DFT results

Calculations on PaCrBa2O6 (P4/mbm) (compare: structure) with PBEsol yield a PBEsol equilibrium volume of 14.28 Å³ per atom, a formation energy calculated with the PBEsol functional of -2.993 eV atom⁻¹ and a highest PBEsol on-site magnetic moment of 2.29 μ_B.

With a learned potential, which relaxed it where DFT didn't, we obtain for VScN2 (R3m) a MLIP equilibrium volume V_0 of 9.78 Å³ per atom, a MLFF formation energy at the MLFF-optimized geometry of -1.493 eV atom⁻¹ and a ΔE_hull from MLFF-only structural relaxation of 169 meV atom⁻¹.

Calculations on TiHf3Te2 (C2/m) with r2SCAN+rVV10 yield a D_calc of 10.14 g/cm^3, an energy relative to competing phases of 47 meV atom⁻¹, an E_coh of 5.54 eV atom⁻¹ and an electronic density of states at the Fermi level N(E_F) of 0.58 per eV per atom.

In experiments on Fe2Ca2O5 (Pnma), the ordered moment is 4.5 μB (for Fe, 4.2 K). Calculations on Fe2Ca2O5 (Pmm2) with r2SCAN+U yield a site magnetic moment (max.) of 3.71 μ_B, a magnetization of 0.00 T and an energetic preference for ferromagnetism over the lowest-lying alternative ordering of -343 meV per magnetic atom.

Calculations on ScCuS2 (R-3m) with r2SCAN+rVV10 yield a net magnetization of 0.00 μB per atom.

Calculations on Mn2Ge3O8 (C2/m) (double counting: following, kelvin: 600) with PBEsol+DMFT at 600 K, paramagnetic yield a calculated energy gap of the paramagnetic state from dynamical mean-field theory of 3.9 eV, a maximum persistent local magnetic moment along one axis in the paramagnetic state (DMFT) of 4.9 μ_B and a max. local √⟨m_z²⟩ (DMFT) of 4.88 μ_B.

With r2SCAN, we obtain for NiTa (Pm-3m) a calculated energy band gap of 0.00 eV.

Calculations on SbSiI6Cl (P-3) with r2SCAN+rVV10 yield a V/N of 42.0 Å³ per atom.

With r2SCAN, we obtain for CuRe2Nb3Ti2 (P4/mmm) a site magnetic moment (max.) of 0.21 μ_B, a magnetization of 0.07 T, a magnitude of the spin polarisation P at the Fermi energy of 10 % and an energetic preference for ferromagnetism over the lowest-lying alternative ordering of 1 meV per magnetic atom.

Calculations on CuCa6Ba (Cmcm) with PBE yield a net magnetization of 0.00 μB per atom.

Experimentally, UAs2 (P4/nmm) has a formation enthalpy of -251 kJ/mol, or -0.8671 eV/atom (298 K). Calculations on UAs2 (P4/nmm) with r2SCAN yield a ΔH_f of -0.86 eV atom⁻¹.

Calculations on Hf2PuO6 (P2_1/c) with r2SCAN yield a V/N of 12.2 Å³ per atom.

With HSE06, we obtain for Eu2ON (P4/mmm) a D_calc of 8.59 g/cm^3.

Calculations on YLaS3 (Fddd) with r2SCAN yield a V/N of 28.6 Å³ per atom.

Calculations on Pd2Re2TaTi3 (P4/nmm) with PBE yield a net magnetization of 0.00 μB per atom.

Calculations on NiZr5Sb3 (P6_3/mcm) with r2SCAN yield a −ΔE_rxn for F2 uptake of 9.69 eV per molecule and a F2 mass uptake (step 1) of 19.4 %.